Calculated properties

Q: What does r²SCAN give for orthorhombic NaMn2ScO6 (#26)?
A: The formation energy is -2.5 eV/atom.

Q: What does GGA-PBE give for tetragonal CrVO4 (#109)?
A: The formation energy is -2.1 eV/atom.

Task: estimate the r²SCAN result for trigonal LiGdCu2Sb2 (#164).
Answer: formation energy -0.6 eV/atom

Q: What does HSE give for Cs2KAg2Cl5 (Immm)?
A: The formation energy is -1.5 eV/atom.

Q: What does r²SCAN+U give for Li3Fe3Te2O12 (P1)?
A: The formation energy is -1.7 eV/atom.

Q: What does r²SCAN give for Ni2N (P4/mmm)?
A: The formation energy is 0.1 eV/atom.

Q: What does r²SCAN give for hexagonal Ti3Co2In3 (#189)?
A: The formation energy is -0.3 eV/atom.

Task: estimate the r²SCAN+rVV10 result for tetragonal HgBeCrF4 (#85).
Answer: formation energy -2.6 eV/atom

Q: What does r²SCAN give for hexagonal CoRh (#187)?
A: The formation energy is 0.0 eV/atom.

Q: What does r²SCAN+D4 give for PNH3Br3 (P-1)?
A: The formation energy is -0.4 eV/atom.

Q: What does r²SCAN+U give for trigonal Na3MnGaO3F2 (#156)?
A: The formation energy is -2.4 eV/atom.

Task: estimate the GGA-PBE result for cubic MnZrF6.
Answer: formation energy -3.2 eV/atom

Q: What does r²SCAN give for tetragonal Ra2AcBiO6 (#87)?
A: The formation energy is -2.5 eV/atom.

Q: What does r²SCAN+rVV10 give for wurtzite HgTe?
A: The formation energy is -0.2 eV/atom.
In experiments on HgTe (cubic, F-43m), the formation enthalpy is -32.2 kJ/mol, or -0.167 eV/atom (298 K).

Q: What does r²SCAN+rVV10 give for CaO2 (I4/mmm)?
A: The formation energy is -2.2 eV/atom.
Experimentally, it has a formation enthalpy of -157.5 kcal/mol (CaC2 type, 298 K).

Q: What does r²SCAN+D4 give for monoclinic SiH2F2·H2O (#9)?
A: The formation energy is -1.4 eV/atom.

Task: estimate the r²SCAN+rVV10 result for rhombohedral KPd2In3 (#166).
Answer: formation energy -0.4 eV/atom

Task: estimate the r²SCAN result for NiSnTe (Pmn21).
Answer: formation energy -0.2 eV/atom

Task: estimate the r²SCAN+U result for SrMo2O4 (I41/amd).
Answer: formation energy -2.3 eV/atom

Q: What does r²SCAN give for HfFe2Be3 (P6/mmm)?
A: The formation energy is -0.1 eV/atom.

Task: estimate the r²SCAN result for cubic TiAl2 (#227).
Answer: formation energy -0.4 eV/atom

Task: estimate the r²SCAN+D4 result for orthorhombic LaVON2 (#28).
Answer: formation energy -2.1 eV/atom

Q: What does r²SCAN+D4 give for SbCl3F6 (P2/c)?
A: The formation energy is -1.6 eV/atom.

Task: estimate the HSE06+D3 result for monoclinic Hg5S3 (#5).
Answer: formation energy -0.1 eV/atom